amorphous SiO2 with 4.1×10¹⁴ OH/cm², tricarbonyl(2,3-dimethylbutadiene)ruthenium adsorbed on a full inhibitor layer of trimethoxy(propyl)silane (bound by Si(nPr)(OMe)3 + H* → SiC5H13O2* + CH4O; 2.8 per nm²), less one molecule per cell,, supercell area of 1.45 nm²
functional: r2SCAN+rVV10
remark: not checked against measurements; one patch of a glass that a learned potential made; the slab has a lower form
molecular adsorption energy (negative if bound): -0.90 eV